DFT results

Task: estimate the LDA result for zinc blende GaN with Ca on 25% of the cation sites and Sn on 25% of the cation sites (stress-free, one quasi-random Ga24Ca12Sn12N48 cell) (remark: not checked against measurements).
Answer: total energy difference with respect to the wurtzite phase 51.4 meV per formula unit

Q: What does DD-PBE0 on HSE06 geometries give for Al on C's site next to Mg on C's site in C in Fd-3m (charge +1, spin 1, about C3v symmetry, nucleus: Al with 9 C at 1.78 to 2.11 Å and 1 Mg at 2.12 Å, part of the defect, 3.63 Å from the atom with the most spin)?
A: The quadrupole coupling constant CQ(²⁷Al) is 11.0 MHz and the integrated spin magnetization in the atom's Voronoi volume is 0.002 electrons.

Q: What does PBEsol give for a single N adatom on Mo(211) (remark: the same calculation in r2SCAN+rVV10 missed its lab check on barriers)?
A: The lowest hopping diffusion barrier is 0.659 eV and the second-lowest directional hopping barrier for surface diffusion is 1.106 eV.

Task: estimate the r²SCAN+rVV10 result for Hf0.5Zr0.5O2 (polar orthorhombic Pca2₁) doped with Al on 12.5% of the cation sublattice and charge-balanced by vacancies on 3.12% of O sites (epitaxially strained to the (111) plane of the polar phase at 0% biaxial strain, in its own lowest-energy orientation, single Hf14Zr14Al4O62 SQS) (remark: not checked against measurements; the best-oriented polar phase is strongly distorted).
Answer: shortest lattice parameter of the pseudocubic cell 4.989 Å, median of the three pseudocubic lattice parameters 5.038 Å and longest pseudocubic lattice parameter 5.227 Å